DFT results

Crystal, System, Functional, Remark, Result
a-SiO₂ with an OH site density of 4.1 sites/nm², "reaction benzotriazole → C6H4N3* + H* (by N-H scission, opening one of the surface's Si-O bonds), cell footprint 1.45 nm², gas pressure set to 10 Pa", transition-state theory on rev-vdW-DF2//r2SCAN+rVV10, "this method missed its lab check on sticking probabilities; one patch of a glass that a learned potential made; the product can fall back, so it assumes a further step that takes 1 s; the slab has a lower form; with estimated vibrations", "log10 of the net rate per site in s⁻¹, ignoring competing reactions (150 °C) -11.3; log10 of the net rate per site in s⁻¹, ignoring competing reactions (250 °C) -11.2; log10 of the net rate per site in s⁻¹, ignoring competing reactions (350 °C) -11.8; log10 of the net rate per site in s⁻¹, ignoring competing reactions (450 °C) -12.3"
a-HfO₂ with an OH site density of 6.7 sites/nm², "reaction [C6H5S]* + Hf(NMe2)4 → NMe2* + [C6H5S]Hf(NMe2)3 (Hf(NMe2)4 = tetrakis(dimethylamido)hafnium) at a full inhibitor layer of benzenethiol (bound by PhSH + OH* → C6H5S* + H2O; 4.2 per nm²), cell footprint 1.19 nm², gas pressure set to 10 Pa", transition-state theory on ωB97M-V//r2SCAN+rVV10, "not checked against measurements; from a constrained structure, not a true saddle; one patch of a glass that a learned potential made; with estimated vibrations", "log10 of the net rate per site in s⁻¹, ignoring competing reactions (150 °C) -25.0; log10 of the net rate per site in s⁻¹, ignoring competing reactions (250 °C) -21.7; log10 of the net rate per site in s⁻¹, ignoring competing reactions (350 °C) -19.4"
bare Ru(0001), "reaction [C4H10O3P]H* + Ru(EtCp)(dmpd) → [C4H10O3P]Ru(EtCp)* + Hdmpd (Ru(EtCp)(dmpd) = (2,4-dimethylpentadienyl)(ethylcyclopentadienyl)ruthenium) at a full inhibitor layer of butylphosphonic acid (bound by BuPO3H2 → PC4H10O3* + ½ H2; 5.7 per nm²), 1.57 nm² cell, gas at 10 Pa", transition-state theory on r2SCAN+rVV10, "not checked against measurements; from a constrained structure, not a true saddle; the final products' energy is unknown; the reference layer relaxed to a lower form; with estimated vibrations", "log10 of the net rate per site in s⁻¹, ignoring competing reactions (150 °C) -79.0; log10 of the net rate per site in s⁻¹, ignoring competing reactions (250 °C) -64.1; log10 of the net rate per site in s⁻¹, ignoring competing reactions (350 °C) -54.0"
β-Si₃N₄(0001) slab carrying 6.0 OH and 6.0 NH surface groups per nm², "reaction Ru(tmm)(CO)3 → Ru(tmm)(CO)2* + CO (Ru(tmm)(CO)3 = tricarbonyl(trimethylenemethane)ruthenium) at a full inhibitor layer of (dimethylamino)trimethylsilane (bound by SiMe3(NMe2) + H* → SiC3H9* + C2H7N; 2.0 per nm²), cell footprint 1.50 nm², gas pressure set to 10 Pa", transition-state theory on ωB97M-V//r2SCAN+rVV10, not checked against measurements; a higher saddle may lie on the way; an unconfirmed saddle; the slab has a lower form; with estimated vibrations, "log10 of the net rate per site in s⁻¹, ignoring competing reactions (150 °C) -26.0; log10 of the net rate per site in s⁻¹, ignoring competing reactions (250 °C) -21.1; log10 of the net rate per site in s⁻¹, ignoring competing reactions (350 °C) -17.7"